Calculated properties

According to DFT (LDA), a sheet of CdCl2-type CoCl$_2$ (number of layers: 5) has a work function of 6.4 eV. At the DFT-PBE level, a sheet of Ge$_4$H (chlorine replacing the outermost hydrogen) shows a work function of 5.8 eV. According to r²SCAN+SOC, the (11-20) surface of TaW2N3 (P-6m2) (7.3 Å film) has a work function of 4.6 eV. According to DFT-PBE, a (001) film of TiO$_2$ (roughly 9 Å in thickness, outermost O sites occupied by Se) has a work function of 5.3 eV. At the DFT-r2SCAN level, the (100) surface of RhIrO4 (Cmmm) (12.8 Å film) shows a work function of 6.6 eV. At the DFT-PBE level, a (100)-oriented surface of PtPd (C2/m) (film 9.1 angstroms in thickness) shows a work function of 5.5 eV. When Sr (Fm-3m) is measured, the work function is 2.7 eV (approximate value, photoelectric). According to DFT (LDA), a (001)-oriented surface of body-centered cubic Sr (film 21.0 angstroms in thickness) has a work function of 2.7 eV. According to DFT-PBEsol, a (100)-oriented surface of WTiO$_4$ (Pmma) (film 5.9 angstroms in thickness) has a work function of 4.0 eV.